beta-Sn [I41/amd] | GFN1-xTB (tight binding) | E − E(diamond structure): -642.4 meV/atom
hexagonal diamond Si | PW91 | E − E(diamond structure): 11.53 meV/atom